[PET-OMat-S+D3(BJ) (machine-learned potential)] ordered In0.75Ga0.25N (P3m1, #156), neutral Vac_In (site 1 of 3), 32-atom host supercell, chemical potentials taken from the elemental phases: formation energy = 6.25 eV
[PBE] SnAg6Sb (Pmm2, #25), neutral Sb_Ag (site 3 of 4), 32-atom host supercell, chemical potentials taken from the elemental phases: formation energy = 0.93 eV